DFT (r2SCAN) gives Np-237 Mossbauer data on NpMnNa2Cl8 [P2/m] an isomer shift against NpAl2 (Np) of -4 mm/s.
DFT (r2SCAN) gives Np-237 Mossbauer data on NbNpBa2O6 [C2/m] an isomer shift against NpAl2 (Np) of 18 mm/s.
DFT (r2SCAN) predicts that Np-237 Mossbauer data on NpMg2Na3Se6 [C2/m] has an isomer shift against NpAl2 (Np) of -14 mm/s.
DFT (r2SCAN) gives Np-237 Mossbauer data on NpAcRb2O6 [Fm-3m] an isomer shift against NpAl2 (Np) of -83 mm/s and a quadrupole coupling (Np) of 0.00 mm/s.
r2SCAN+rVV10 predicts that Np-237 Mossbauer data on NpPd2Rb2Se4 [C2/m] has an isomer shift against NpAl2 (Np) of 6 mm/s.
r2SCAN+rVV10 gives Np-237 Mossbauer data on Np2NaRb3Se6 [C2/m] an isomer shift against NpAl2 (Np) of -1 mm/s.
DFT (r2SCAN) gives Np-237 Mossbauer data on NpAg2Li3S6 [C2/m] an isomer shift against NpAl2 (Np) of -30 mm/s.
r2SCAN+rVV10 gives Np-237 Mossbauer data on Np3TlK4Se8 [R-3m] an isomer shift against NpAl2 (Np) of 11 mm/s.